Co2NiAl3 in C2/m (-1.5% biaxial strain in the (001) plane) was studied in HSE06, where its lowest ω_opt(Γ) (< 0 if imaginary) equals 179.2 cm⁻¹.
LuHfNbO6 in P-31c was studied in SevenNet-0 (machine-learned potential), where its lowest ω_opt(Γ) (< 0 if imaginary) equals 51.00 cm⁻¹.
ScYTa2O8 in P2 was studied in MACE-MPA-0+D3(BJ) (machine-learned potential), where its lowest ω_opt(Γ) (< 0 if imaginary) equals 86.86 cm⁻¹.
Mg5ZnTe6 in P-31m was studied in HSE06, where its lowest ω_opt(Γ) (< 0 if imaginary) equals 49.67 cm⁻¹.
Within r2SCAN, α-quartz SiO2 (-2% biaxial strain in the (0001) plane) is found to have a lowest ω_opt(Γ) (< 0 if imaginary) of 138.8 cm⁻¹, an average lattice thermal conductivity at room temperature of 9.316 W/(m K), a κ_ph(300 K) perpendicular to the c axis of 6.790 W/(m K), a κ_L along the c axis at room temperature of 14.37 W/(m K) and a directionally averaged lattice thermal conductivity at room temperature without isotope scattering of 9.341 W/(m K). Experimentally, unstrained SiO2 (low quartz, P3121) has a thermal conductivity of 10 W/(m K) (single crystal, along c, 298 K). Experimentally, unstrained SiO2 (quartz, P3121) has a thermal conductivity of 7.7 W/(m K) (at Earth-surface temperature) and a thermal conductivity of 7.24 W/(m K) (single crystal, in the basal plane, 273 K).
FrCdCl3 in P6_3/mmc was studied in PBEsol, where its lowest ω_opt(Γ) (< 0 if imaginary) equals 20.56 cm⁻¹, its average electronic part of the relative permittivity equals 3.172, its directionally averaged long-wavelength refractive index equals 1.781 and its double refraction (n_e − n_o) equals 0.058.
FeSi-type RuSi in P213 (-0.5% uniaxial strain along [110]) was studied in SOGGA11, where its lowest ω_opt(Γ) (< 0 if imaginary) equals 166.6 cm⁻¹.
Within PBEsol, Al6N3PAs2 in P31m is found to have a lowest ω_opt(Γ) (< 0 if imaginary) of 120.5 cm⁻¹.
MgTaIrZn in F-43m was studied in PET-OMAD-S (machine-learned potential), where its lowest ω_opt(Γ) (< 0 if imaginary) equals 106.9 cm⁻¹.
Within PBEsol, L12 TiCo3 in Pm-3m (-1.5% biaxial strain in the (001) plane) (remark: doubtful: the cells may be in different spin or electronic states, so their differences needn't come from the stated change) is found to have a lowest ω_opt(Γ) (< 0 if imaginary) of 207.1 cm⁻¹.
Within SevenNet-l3i5 (machine-learned potential), Sb3Se2 in R-3m is found to have a lowest ω_opt(Γ) (< 0 if imaginary) of -33.78 cm⁻¹.
SnSi3 in Imm2 (+1.6% uniaxial strain along [001]) was studied in r2SCAN, where its lowest ω_opt(Γ) (< 0 if imaginary) equals 50.45 cm⁻¹.